Computed values

When a neutral vanadium vacancy (Vac_{V}) in vanadium molybdenum boride VMoB4 (Pmmm, #47) (24-atom supercell, elemental reference states) is calculated with PBEsol, the E_f is 1.82 eV.